Computed values

formula; space group; theory; result
KBiO2; C2/c; HSEsol; calculated energy gap 2.7 eV
Ti2Rh5Sn; Pbam; DFT (r2SCAN); "degree of current spin polarization (negative when minority-spin dominated) 0.00 %; lowest Drude plasma frequency in any crystal direction 1.91 eV; largest principal value of the plasma frequency tensor 3.38 eV; ρλ product 22.6 10⁻¹⁶ Ω m²; best-axis resistivity scaling figure of merit ρ_0 × λ 15.1 10⁻¹⁶ Ω m²; highest ρλ among the transport axes 46.8 10⁻¹⁶ Ω m²"